DFT results

vdW-DF3-opt1 predicts that MgAg2SiS4 [I-42m, tetragonal] (remark: doubtful) has a hole effective mass (harmonic mean over directions) of 1.065 m0.